Calculated properties

At the optPBE-vdW level, the (100) surface of La3Zn2Sn2 [Immm] (8.9 Å film) shows a work function of 3.42 eV.
According to HSE06, a (1 0 0)-oriented RhCuSe4 surface [P2/m] (19.2 Å film) has a work function of 6.21 eV.
According to BEEF-vdW, a (1 1 0)-oriented BaCaZn surface [P4/nmm] (10.9 Å film) has a work function of 2.77 eV.
According to PBEsol, P at the Se position (next to 3 Pd) in a sheet of PdSnSe3 (1 in 12) has a work function of 5.18 eV.
At the TM level, a (0 0 1)-oriented ScRu4Sn6 surface [I-42m] (14.6 Å film) shows a work function of 4.65 eV.
At the r²SCAN level, the (11-20) surface of Pd4Cu3Al2 [P-3m1] (8.4 Å film) shows a work function of 4.70 eV.
At the PBEsol level, a (0 0 1)-oriented Ni2GeSi surface [P21/m] (17.0 Å film) shows a work function of 4.51 eV.
According to HISS, a (0 0 1)-oriented La2NiS surface [Cmcm] (8.2 Å film) has a work function of 2.64 eV.
At the vdW-DF2 level, a thin (11-20)-oriented layer of IrB (iridium monoboride) (about 14 Å thick, with Ru for the outermost Ir) shows a work function of 5.27 eV.
According to BEEF-vdW, a (0 0 1)-oriented MgTi4O8 surface [F-43m] (4.2 Å film) has a work function of 3.60 eV.
According to optPBE-vdW, a (1 0 0)-oriented Co7Ga3 surface [C2/m] (11.3 Å film) (remark: doubtful: the cells may differ in a second way, such as a distortion that only some of them made, so their differences needn't come from the stated change) has a work function of 4.79 eV.
According to r²SCAN, a (0 1 0)-oriented VRh2 surface [Pnma] (8.1 Å film) has a work function of 4.83 eV.
According to r²SCAN+rVV10, a (0 1 0)-oriented Fe2CoNi3 surface [Cmmm] (10.4 Å film) has a work function of 4.76 eV.
According to r²SCAN+SOC, a (1 0 1)-oriented Mg3PtAu2 surface [P4/mmm] (12.1 Å film) has a work function of 3.81 eV.
At the PBEsol level, a two-dimensional (2D) nanosheet of Si2Te shows a work function of 4.03 eV.
At the optB86b-vdW level, a (1 0 0)-oriented MgMnGe surface [P4/nmm] (9.6 Å film) shows a work function of 4.40 eV.